Calculated properties

Cu (copper), (111)-oriented film, ≈8 Å thick, Cu → Co substitution at the outermost Cu sites by DFT-PBEsol => computed energy band gap 0.00 eV